DFT results

When Ge₄Ni₃Pt [Pmc2₁] is calculated with r2SCAN, the density of states within about 0.4 eV of the Fermi energy is 0.291 states/eV per atom.
We ran r2SCAN on Cu₇InO₄ [C2/m] (+1.5% isotropic strain within the (001) plane) and found that its energy relative to the unstrained structure is 0.763 meV/atom and its average in-plane stress (tensile positive) is 0.581 GPa.